Compound & Symmetry & Method & Volume [Å³/atom] \\
\hline
tetragonal Al2Se5 & I4/m, #87 & LDA & 23.2 \\